- Al3CuTi2 (space group P6_3/mmc, #194), (10-10) facet, film 13.3 angstroms in thickness: HSE06 vacuum work function 4.06 eV
- Al4Pt2Co (space group R-3m, #166): HSEsol+SOC (remark: doubtful: the average over energy may be far from the value at the Fermi level itself, and can even change the other way) density of states within about 0.2 eV of the Fermi energy 0.128 states/eV per atom